Calculated properties

a Ge DB backed by three Ge atoms near the Ge(001)/Al2O3 interface (0.5 Å into the Ge from interface 2, the lower (001) face of Ge against Al2O3) was studied in HSE (remark: one site in one model; this method failed its lab check on Si and SiC), where its 0/-1 CTL with respect to the VBM of Ge equals 0.07 eV, its Ec − E(0/-1), Ge equals 0.59 eV, its 0/-1 trap level above the valence band edge of amorphous Al2O3 equals 2.33 eV and its trap depth below the conduction band of amorphous Al2O3, 0/-1 transition equals 3.11 eV. a Ge DB backed by three Ge atoms near the Ge(001)/HfO2 interface (0.6 Å into the Ge from interface 2, the lower (001) face of Ge against HfO2) was studied in r²SCAN (remark: one site in one model; one charge is only metastable; the same calculation in HSE06 failed its lab check on Si and SiC), where its +1/0 CTL with respect to the VBM of Ge equals -0.50 eV and its 0/-1 CTL with respect to the VBM of Ge equals -0.24 eV. interstitial H near the Ge(001)/GeO2 interface (4.2 Å into the Ge from interface 1, bonded to 2 Ge at charge +1, bonded to 1 Ge at charge -1) was studied in TASK (remark: one site in one model; a metastable level in HSE06; its rebonding leaves an atom further out short of a bond; the same calculation in HSE06 missed its lab check), where its 0/-1 CTL with respect to the VBM of Ge equals 0.35 eV.